amorphous InGaZnO4 quenched at 270 K/ps, O atom (bonded to 1 In, 1 Ga and 1 Zn; 2.70 Å from the defect) at interstitial H (charge -1; as H on metal; nearest metals Zn at 1.7 Å, In at 1.8 Å, Zn at 2.9 Å, Ga at 3.2 Å and In at 3.4 Å) by HSE06 on r2SCAN geometries (remark: such values missed their lab check; a learned potential made the glass; usually not the lowest form at this charge; includes a lasting rearrangement of the glass) => ¹⁷O quadrupole coupling C_Q (eQV_zz/h) 6.20 MHz
low-cristobalite SiO2 (101) facet terminated by single silanols at 4.9/nm², In atom (bonded to 3 Cl, and to O of the surface) of intact adsorbed InCl3, surface concentration Γ = 0.61 nm⁻² by r2SCAN ΔSCF on r2SCAN+rVV10 geometries (remark: not checked against measurements) => XPS chemical shift of In 3d5/2 vs. In bonded to 3 Cl in InCl3(g) -1.45 eV, initial-state term of ΔEB(In 3d5/2) relative to In attached to 3 Cl in InCl3 gas -0.79 eV, final-state term of ΔBE(In 3d5/2) vs. gas-phase InCl3 (reference In bonded to 3 Cl) -0.66 eV